DFT results

| Formula | Space group | Functional | Calculated smallest direct gap [eV] |
|---|---|---|---|
| GaAlAs2 | Cm | HSE06@PBE | 1.887 |
| titanium orthosilicate | No. 113 | GW (G₀W₀@PBE) | 3.351 |